Calculated properties

Compound & Space group & Case & Functional & Remark & Result \\
\hline
Lu2Ti2O7 & C2/m & Hf substituting for Lu, 1 in 6 & AM05 & - & total spin moment per cell 1 μB; maximum site-projected spin moment 0.331 μB \\
Sc$_{7}$InN$_{8}$ & P4/mmm & - & HSE & - & a 3.186 angstrom; cell length c 18.07 angstrom \\
Fe$_{5}$Si$_{3}$ & P6$_{3}$/mcm & Sb at the Fe position (15-fold site), substituted fraction x = 1/20 & GGA-PBEsol & - & density of states within about 0.4 eV of the Fermi energy 0.819 states/eV per atom; spin polarization ratio near the Fermi energy -32.63 %; maximum site-projected spin moment 1.812 μB \\
ScNi$_{8}$P$_{2}$ (001) & C2/m & 13.4 Å thick film & r2SCAN+rVV10 & - & surface energy 2.38 J m⁻² \\
tetragonal scheelite BiVO$_{4}$ & - & Hf at the vanadium position, substituted fraction x = 1/4 & GGA-PBEsol & - & ΔE$_{sub}$ -0.56 eV \\
B1 NaH & - & neutral missing H atom, H-rich limit, 54-atom supercell & AM05 & doubtful: it includes the strain energy of another functional's geometry & defect formation enthalpy ΔH$_{f}$ 1.29 eV \\
Sc$_{2}$MoO$_{6}$ (001) & P4$_{2}$/mnm & 9.3 Å thick film & HSE & - & surface energy 1.32 J m⁻² \\
ZrV$_{3}$Mo$_{2}$N$_{6}$ & P3m1 & neutral missing Zr atom, 48-atom cell, μ$_{i}$ = μ$_{i}$(pure element) & r2SCAN+SOC & doubtful: it includes the strain energy of another functional's geometry & defect formation enthalpy ΔH$_{f}$ 1.89 eV \\
Sc$_{2}$AuAg$_{3}$ & P4mm & Mg at the Sc position (next to 9 Ag and 1 Au), substituted fraction x = 1/8 & TASK & - & density of states within about 0.4 eV of the Fermi energy 0.371 states/eV per atom \\
CoPd$_{2}$ (001) & Immm & 8.1 Å thick film & r²SCAN & - & density of states within about 0.2 eV of the Fermi energy 0.671 states/eV per atom; spin polarization ratio near the Fermi energy -64.09 %; maximum site-projected spin moment 2.288 μB \\
LaLu$_{2}$NbO$_{7}$ & Cmcm & - & GGA-PBEsol & - & hole eff. mass (directional harmonic avg.) 1.782 m_e \\
Sn$_{3}$GeS$_{4}$Se$_{4}$ & P2/m & Te at the S position (next to 3 Sn), substituted fraction x = 1/8 & r2SCAN+rVV10 & - & calculated maximum bandgap in the neighbourhood of the Fermi energy 0.511 eV; calculated E$_{gap}$ (HOMO-LUMO) 0.511 eV \\